Calculated properties

With GGA-PBEsol, we obtain for Ge substituting for In in SrLa2InN (P2/m) (1 in 6) a DOS within ~0.4 eV of E$_F$ of 0.558 states/eV per atom.
Calculations on MgNi6Ga8 (R-3) with GGA-PBEsol yield a DOS within ~0.4 eV of E$_F$ of 0.324 states/eV per atom.
With WC, we obtain for Zr3TiVAg (I4/mmm) (remark: doubtful) a DOS within ~0.4 eV of E$_F$ of 1.238 states/eV per atom, a spin polarisation near the Fermi level of -6.02 % and a maximum site-projected spin moment of 1.184 Bohr magnetons.
Calculations on Mo2C (P-31m) with HSEsol yield a DOS within ~0.4 eV of E$_F$ of 0.487 states/eV per atom.
Calculations on HfFe5 (F-43m) with HSE yield a DOS within ~0.4 eV of E$_F$ of 0.231 states/eV per atom, a spin polarisation near the Fermi level of 24.50 % and a maximum site-projected spin moment of 3.146 Bohr magnetons.
Calculations on a Cd-for-Ga substitution (site 1 of 3) in Ga$_4$InAu$_3$Ca$_2$ (P-4m2) (5% Cd) with HISS yield a DOS within ~0.4 eV of E$_F$ of 0.353 states/eV per atom.
With mBEEF, we obtain for Ir2Al8Ge (C2/m) a DOS within ~0.4 eV of E$_F$ of 0.247 states/eV per atom.
With r²SCAN+D3(BJ)-ATM+SOC, we obtain for IrZrP (Pnma) a DOS within ~0.4 eV of E$_F$ of 0.234 states/eV per atom.
With GGA-PBEsol, we obtain for the neutral N interstitial in Cr$_5$S$_8$ (C2/m) (26-atom cell) (remark: not the ground state) a DOS within ~0.4 eV of E$_F$ of 0.475 states/eV per atom, a spin polarisation near the Fermi level of 33.24 %, a total spin magnetic moment of the cell of 23 Bohr magnetons and a maximum site-projected spin moment of 2.396 Bohr magnetons.
Calculations on AlGa$_7$N$_5$As$_3$ (P3m1) with r²SCAN yield a DOS within ~0.4 eV of E$_F$ of 0.073 states/eV per atom.
With HSE, we obtain for a neutral Pd vacancy (site 1 of 4) in TaPd9Zn2 (P4/mmm) (48-atom cell) a DOS within ~0.4 eV of E$_F$ of 0.474 states/eV per atom.
Calculations on InPd$_5$Se (P4/mmm) with r²SCAN+SOC yield a DOS within ~0.4 eV of E$_F$ of 0.407 states/eV per atom.
Calculations on Sn$_3$TaS$_4$Se$_4$ (Pm) with r²SCAN+D3(BJ) yield a DOS within ~0.4 eV of E$_F$ of 0.233 states/eV per atom.
With HSE, we obtain for InIrGd (P31m) a DOS within ~0.4 eV of E$_F$ of 0.521 states/eV per atom, a spin polarisation near the Fermi level of 10.50 % and a maximum site-projected spin moment of 7.131 Bohr magnetons.
With BEEF-vdW, we obtain for SnZr$_2$ (P4/nmm) a DOS within ~0.4 eV of E$_F$ of 0.839 states/eV per atom.
Calculations on a neutral Co antisite on the Pt site (next to 6 Co, 2 Pt and 4 Ta) in Pt$_2$Co$_4$TaTi (Pmm2) (32-atom cell) with GGA-PBEsol yield a DOS within ~0.4 eV of E$_F$ of 0.851 states/eV per atom, a spin polarisation near the Fermi level of -41.41 %, a total spin magnetic moment of the cell of 10.65 Bohr magnetons and a maximum site-projected spin moment of 1.106 Bohr magnetons.
Calculations on Ta substituting for Ti in Ti2GaN (P63/mmc) (1 in 16) with N12 yield a DOS within ~0.4 eV of E$_F$ of 0.455 states/eV per atom.
With HSEsol, we obtain for a neutral Ta vacancy (site 3 of 7) in Cr$_3$Ta$_{13}$ (Amm2) (32-atom cell) a DOS within ~0.4 eV of E$_F$ of 0.865 states/eV per atom.
With GGA-PBEsol, we obtain for a neutral Pd vacancy in PdMgSrSi$_2$ (I-4m2) (25-atom cell) a DOS within ~0.4 eV of E$_F$ of 0.331 states/eV per atom.
With r²SCAN, we obtain for a Ni-for-Zn substitution in InZnCa (P31m) (1 in 9) a DOS within ~0.4 eV of E$_F$ of 0.553 states/eV per atom.
Calculations on a neutral Ru vacancy in IrRuY$_4$ (C2/c) (24-atom cell) with r²SCAN+SOC yield a DOS within ~0.4 eV of E$_F$ of 0.842 states/eV per atom.
With GGA-PBEsol, we obtain for Cu$_2$NiBa (R-3m) a DOS within ~0.4 eV of E$_F$ of 0.622 states/eV per atom.
With optB88-vdW, we obtain for a Sn-for-Ge substitution in Ti$_5$Ge$_3$ (P-31m) (1 in 18) a DOS within ~0.4 eV of E$_F$ of 0.795 states/eV per atom.
Calculations on Al$_5$Ni (I4/mcm) with HSE yield a DOS within ~0.4 eV of E$_F$ of 0.229 states/eV per atom.